{"formula": "elementary step Ir(CH2CHCH2)2* + H* → Ir(CH2CHCH2)* + CH3CHCH2* on Ir(100)", "xc": "harmonic transition-state theory on RPBE//rev-vdW-DF2", "remark": "only an estimate, as no saddle converged", "base-10 logarithm of the per-site forward rate constant in s⁻¹ at 200 °C and unit coverages": -1.4, "base-10 logarithm of the per-site forward rate constant in s⁻¹ at 300 °C and unit coverages": 1.2, "base-10 logarithm of the per-site forward rate constant in s⁻¹ at 400 °C and unit coverages": 3.0, "log10 of the reverse rate coefficient in s⁻¹ per surface site at 300 °C, for unit coverages of the reacting species": 2.8}